Q: What does DFT (r2SCAN) give for the recoil ejection of Cl from the surface of monolayer of MoS2, then modified (added Cl: 2.9 per nm²) (kick along the outward normal to the Cl atom, which has 1 Cl-Mo bond to the surface and is outermost, 1.40 nm² cell at 0 K)?
A: The initial length of the Cl–Mo bond to the surface is 2.33 angstrom, the Bader effective charge of the struck chlorine atom before momentum transfer is -0.45 e and the mean Bader charge on the bonded Mo neighbors before the kick is 1.59 e.